DFT results

## cleavage of the W–O bond by H3PO4 in water for the WO2(OH)-OWO2OH cluster model of WO3, 4 further explicit waters, etchant at 1 mol/L, a path on which the metal first binds the new group
ωB97M-V/SMD//B3LYP-D4 results
remark: this method missed its lab check; the vibrations don't confirm a saddle; includes the metal's uptake of water; the metal may hold too few waters; forms with a further bridge, which can be much lower, were left out
electronic energy of the first transition state (W-O bond formation) relative to the separated reactants: -106.6 kJ/mol

## Ge–H bond cleavage in GeH3-H by NH2O⁻ in aqueous solution, 3 further explicit waters, etchant at 1 mol/L, direct path with no adduct
ωB97M-V/SMD//B3LYP-D4 results
remark: this method missed its lab check; no saddle was found, so a constrained structure stands in for it
E(TS1) − E(separated reactants), Ge–O made and Ge–H broken: 79.9 kJ/mol

## aqueous cleavage of the Ge-O bond of Ge(GeH3)3-OGeH3 (a cluster model of germanium's native oxide) by F⁻, 3 further explicit waters, etchant at 1 mol/L, associative path
ωB97M-V/SMD//B3LYP-D4 results
remark: this method missed its lab check; no saddle was found, so a constrained structure stands in for it
electronic energy of the first transition state (Ge-F bond formation) relative to the separated reactants: -3.1 kJ/mol
electronic energy of the germanium–oxygen bond cleavage transition state (TS2) referenced to the infinitely separated reactants: 13.9 kJ/mol

## SiF3–OSi(OH)F2 + H2O (aqueous Si–O cleavage assisted by H3PO4, SiO2 cluster model), 3 further explicit waters, etchant at 1 mol/L, associative path
ωB97M-V/SMD//B3LYP-D4 results
remark: this method missed its lab check; no saddle was found, so a constrained structure stands in for it
electronic energy of the first transition state (Si-O bond formation) relative to the separated reactants: -37.3 kJ/mol